Within r²SCAN, Zr₃SiB₄ in P6̄m2 is found to have a volume of 12 Å³/atom.

Within r²SCAN, Li3ScAl2C3 in Imm2 is found to have a bulk modulus of 123 GPa.

CsAg₂I₃ in P2₁ was studied in r²SCAN+rVV10, where its density equals 5.54 g/cm³, its energy above competing phases equals 23 meV/atom and its cohesive energy equals 2.68 eV/atom.

La₂LuZr₄S₁₀ in Cmcm was studied in HSE, where its calculated band gap equals 0.0 eV.

Within r²SCAN, MgZr₃N₄ in I4/mmm (remark: 94% if the elements aren't told apart) is found to have a share of the equilibrium shape on its main form of face of 60 %.

Within r²SCAN+D4, Li₃Cu(C₅H₄O₃N₂)(C₆H₄O₃N)₂(C₇H₄O₃)·4H₂O in P1 (remark: the magnetic order is undecided) is found to have a largest atomic moment of 0.21 μB, a magnetisation of 0.00 T and a lead of parallel spins over the best other order of 0.0 meV per magnetic atom.

KTiW3Si8N16 in P-6m2 was studied in r²SCAN+rVV10, where its shear modulus equals 58 GPa and its Young's modulus equals 148 GPa.

LaYSn₆ (111) in Fm3̄m (sites: 1) was studied in RPA, on RPBE's structures, where its adsorption energy of H in the RPA equals 0.37 eV, its adsorption energy of CO in the RPA equals -0.64 eV and its adsorption energy of H less that of CO in the RPA equals 1.00 eV.

Within r²SCAN, CaYHf₈C₃N₇ (113) in P2/m (remark: on (113), N next to Ca and Y, H to N) is found to have an energy of NH3's fragments side by side in r2SCAN of -1.00 eV.

Within r²SCAN, Co₁₈Au₂₀Ge₃ in I4/mmm is found to have a density of 14.49 g/cm³, an energy above competing phases of 36 meV/atom, a cohesive energy of 4.01 eV/atom and a states at Fermi level of 0.51 per eV per atom.

Ca₃MgO (310) in Pm3̄m was studied in r²SCAN, where its surface energy equals 0.7 J/m2.

Within r²SCAN, LaNiIr in Imma is found to have a spin polarisation of the current, negative for the minority spin of 0.00 %, a lowest plasma frequency of any direction of 3.02 eV, a highest plasma frequency of any direction of 3.68 eV, a resistivity times mean free path of 14.9 10⁻¹⁶ Ω m², a resistivity times mean free path, along the best axis of 13.3 10⁻¹⁶ Ω m² and a resistivity times mean free path, along the worst axis of 19.1 10⁻¹⁶ Ω m².

Ba2HgSe2 in P4/nmm (start: r²SCAN) was studied in G₀W₀@r²SCAN, where its least direct gap by G0W0 from r2SCAN equals 2.37 eV and its excess of the least direct gap over the band gap by G0W0 from r2SCAN equals 0.98 eV.

Within r²SCAN, Lu₂Sc₂O₄(OH)₂Se in R3̄m is found to have an electronic permittivity by r2SCAN of 4.65.

Pd4Ag3Hg in C2/m was studied in r²SCAN, where its shear modulus equals 38 GPa and its Young's modulus equals 105 GPa.

Within r²SCAN, a neutral O vacancy in ScAl(BO₃)₂ in P2/c is found to have a change of the net moment by a vacancy of 0.00 μB.

Within r²SCAN+D4, LaBiO₂I₂ in P4mm is found to have a volume of 26 Å³/atom.

Within r²SCAN+U, Ca6CoCr5O24 in I-4m2 (remark: the magnetic order is undecided) is found to have a largest atomic moment of 0.44 μB, a magnetisation of 0.02 T and a lead of parallel spins over the best other order of 0.0 meV per magnetic atom.

Within r²SCAN, Sr₃NiCu₃ in C2/m is found to have an energy of formation of 0.0 eV/atom.

Within r²SCAN, BiAl(BO3)2 in P-31c is found to have a density of 5.74 g/cm³, an energy above competing phases of 11 meV/atom and a cohesive energy of 6.00 eV/atom.

Within r²SCAN, Li₂₄CuZn₇P₄ (101̄0) in P3m1 (remark: perhaps lowered by a distortion) is found to have a surface energy of 0.7 J/m2.

Mg₃BeGa₈Te₁₆ in P4̄ was studied in r²SCAN, where its density equals 5.02 g/cm³, its energy above competing phases equals 10 meV/atom and its cohesive energy equals 2.97 eV/atom.

Within HSE, Rb₃Cu₃W₂S₇ in P2₁ is found to have a calculated band gap of 0.4 eV.

Within r²SCAN, LaHf₂N₃ in P3̄m1 is found to have a calculated band gap of 0.0 eV.

AgCu₂AsS₄ in I4̄ was studied in HSE, where its calculated band gap equals 1.2 eV.

Ba₃(O₂)₄ in P2₁/m was studied in r²SCAN, where its density equals 4.70 g/cm³, its energy above competing phases equals 40 meV/atom and its cohesive energy equals 4.30 eV/atom.

RhIr₂S₄ (100) in C2/m was studied in the study of adsorption in HSE06 (starting from r²SCAN+rVV10's structures), where its adsorption energy of H by HSE06 equals -1.08 eV, its adsorption energy of S by HSE06 equals -0.88 eV and its adsorption energy of H less that of S by HSE06 equals -0.20 eV.

Within GGA-PBEsol, NiAs-type nickel antimonide is found to have a bulk modulus of 130 GPa.

Si on P's site in Mg2P2Se6 in R-3 was studied in r²SCAN+rVV10, against HSE06's band edges (remark: relaxed again to a c axis 11% shorter than its try's), where its defect's donor level, below the conduction-band bottom equals 2.93 eV, its dopant acceptor level above the valence-band top equals 0.18 eV and its defect's deepest level, from the nearer band edge equals 0.18 eV.

lithium manganese phosphate in Cmcm was studied in r²SCAN+U, where its net moment equals 0.0 μB/atom.

AuZnAl (110) in F4̄3m was studied in r²SCAN, where its work function equals 4.5 eV.

KMo₂(PO₄)₃ in C2 was studied in r²SCAN+U, where its volume equals 14 Å³/atom.